Computed values

With LDA, we obtain for a neutral vacancy on the Se sublattice (V_Se) (site 1 of 3) in Pb4Sn2Se3Te3 (P1) (24-atom supercell) a computed ε(lowest unoccupied) − ε(highest occupied) of 0.000 eV. Calculations on Bi substituting for Pb in ScPd2Pb (Fm-3m) (25% Bi) with r2SCAN-L yield a density of states within about 0.4 eV of the Fermi energy of 0.483 states/eV per atom. Calculations on Ag4TeSe5 (I4/m) with PBEsol yield a stiffness matrix element C33 of 157.2 GPa, a stiffness matrix element C44 of 15.49 GPa, a Poisson's ratio (Voigt–Reuss–Hill average) of 0.359, an aggregate compressional wave velocity V_P of 3.873 km s⁻¹, a S-wave velocity of the polycrystalline material of 1.818 km s⁻¹ and a Debye temperature Θ_D from the average sound velocity of 221.3 K. Calculations on a neutral vacancy on the C sublattice (V_C) (next to 3 Mo and 3 Zr) in Zr2Ta2MoC5 (C2/m) (30-atom supercell) with r2SCAN+SOC yield a density of states within about 0.4 eV of the Fermi energy of 0.324 states/eV per atom.